First-principles data

rev-vdW-DF2//r2SCAN+rVV10 predicts that the reaction Al* + 3 F* + H(Me2amd)(g) → Al vacancy + AlF2(Me2amd)(g) + HF(g) (Me2amd = N,N'-dimethylacetamidinate) at a top Al atom (originally bonded to 2 O and 2 F) on amorphous Al2O3 with 7.2 F per nm² (1.11 nm² cell) (remark: r2SCAN+rVV10 missed its lab check on which materials etch; one patch of a glass that a learned potential made; the surface is metastable, as it has a lower form) has an energy change of the overall reaction per etched atom of 2.40 eV.